Calculated properties

HoTa3O9(10-2) [P21/m, No. 11]; DFT (r2SCAN); surface energy 0.92 J/m2